DFT (r2SCAN) gives PdCuAu14 (P4/mmm) a Pd 4d PDOS per atom integrated over occupied states of 9.5, a centroid of the occupied Pd 4d PDOS (EF = 0) of -2.28 eV, a Cu 3d PDOS per atom integrated over occupied states of 9.8, a centroid of the occupied Cu 3d PDOS (EF = 0) of -2.30 eV, an Au 5d PDOS per atom integrated over occupied states of 9.8 and a centroid of the occupied Au 5d PDOS (EF = 0) of -4.30 eV.
DFT (r2SCAN) gives orthorhombic Y2MnGe3 (#25) a volume dependence of the magnetic moment, ∂ln m/∂ln V of 0.61 and a modulus of hydrostatic compression of 76.6 GPa.
DFT (r2SCAN) gives cubic YHfRhIr (#216) an average volume per atom of 19 Å^3/atom.
DFT (r2SCAN) gives MgPdAu4 (C2/m) an average volume per atom of 17 Å^3/atom.
DFT (r2SCAN) predicts that RhAu2Sn4 (C2/m) has a L* of 83, an a* coordinate in CIELAB color space of 0.00, a CIE b* of -1 and a C* of 1.
r2SCAN+rVV10 shifted to the HSE06 gap predicts that triclinic C16H14F2O3S (#1) has a n∞ of 1.75, an optical dielectric constant of 3.05, a refractive index n (λ = 589 nm) of 1.78, an optical anisotropy Δn in the long-wavelength limit of 0.110, a birefringence value (Δn) at λ = 589 nm of 0.121 and an Abbe's number of 26.
DFT (r2SCAN) gives tetragonal WNi9Sb2 (#123) a density of states at the Fermi level of 0.84 per eV per atom.
hybrid DFT (HSE06) gives monoclinic CsKReS4 (#11) a maximum absolute site-projected moment within Re spheres of 0.46 Bohr magnetons.
DFT (r2SCAN) predicts that RuAsO4 (I41md) has a formation enthalpy of -1.2 eV per atom.
r2SCAN+rVV10 predicts that monoclinic CsAg2ClF2 (#11) has an energy above the hull (EAH) of 112 meV per atom, an atomisation energy per atom of 3.20 eV per atom and a density of 5.16 g/cm3.
DFT (r2SCAN) predicts that orthorhombic ScAgGa2 (#63) has a minimum Ga–Ga interatomic distance of 2.49 Å, a nearest-neighbour Ag–Ga distance of 2.65 Å and a nearest-neighbour Sc–Ga distance of 2.91 Å.
DFT (r2SCAN) gives trigonal K2LiMnH6 (#164) a me* in the ab plane of 2.4 m₀ and an electron mass parallel to the c-axis of 1.1 m₀.
DFT (r2SCAN) predicts that La4Ir2Cu (C2/m) has a shear elastic modulus of 16.9 GPa, a Young's modulus of 45.7 GPa, a Poisson's ratio of 0.35, a density of 8.21 g/cm3, a modulus of hydrostatic compression of 50.3 GPa and an A^U of 0.29.
DFT (r2SCAN) gives tetragonal Pd9Bi2Te (#123) a density of states at the Fermi level of 0.91 per eV per atom.
r2SCAN+rVV10 predicts that LiSn3Cl7 (C2221) has an energy above the hull (EAH) of 65 meV per atom, an atomisation energy per atom of 3.25 eV per atom, a density of 3.33 g/cm3 and a formation energy per atom including spin-orbit coupling of -1.310 eV per atom.
DFT (r2SCAN) gives monoclinic Y2Co2Zn3 (#12) a principal EFG component Vzz at the Y site of 4.77 ×10²¹ V/m², an asymmetry parameter η of the Y EFG tensor of 0.42, a principal EFG component Vzz at the Co site of 3.58 ×10²¹ V/m², an asymmetry parameter η of the Co EFG tensor of 0.53, a Co quadrupolar coupling magnitude of 36.3 MHz and a position of the highest-frequency peak in the cobalt NQR spectrum of 7.56 MHz.